Computed values

Formula  Symmetry  Theory  Result
Pd3Se8  R-3  isotropic Eliashberg theory in r2SCAN  superconducting temperature by isotropic Eliashberg theory 2.0 K
R-niobium pentoxide  C2/m  DFT (r2SCAN)  bulk modulus 159 GPa